DFT results

Crystal & Space group & Case & Method & Remark & Result \\
\hline
monoclinic hafnium(IV) oxide & P2$_{1}$/c, #14 & interstitial tantalum, defect charge +2, electron spin 1/2, point symmetry ~C1 & DD-PBE0 on HSE06 geometries & - & total spin population on the Hf atoms 0.23 electrons; total spin population on the O atoms 0.28 electrons; total spin population on the Ta atoms 0.49 electrons \\
hafnium zirconate & Pc, #7 & substitutional antimony on the hafnium site, polar o-phase, (001) planes stacked Hf/Zr/Hf/Zr, q = -2, spin state S = 1/2, local symmetry ~C1 & PBEsol on HSE06 geometries & this charge is never the stable one; a lower, rearranged state exists & total spin population on the Hf atoms 0.06 electrons; total spin population on the O atoms 0.32 electrons; total spin population on the Sb atoms 0.06 electrons; total spin population on the Zr atoms 0.56 electrons \\
zircon-type hafnium(IV) silicate & - & substitutional nitrogen on the oxygen site, spin-1/2 center with charge 0, near-Cs symmetry & DD-PBE0 on HSE06 geometries & - & total spin population on the Hf atoms -0.01 electrons; total spin population on the N atoms 0.87 electrons; total spin population on the O atoms 0.13 electrons; total spin population on the Si atoms 0.01 electrons \\